TiMoS5 (No. 6) by PBE -> electronic density of states near the Fermi level (within about 0.2 eV) 0.589 states/eV per atom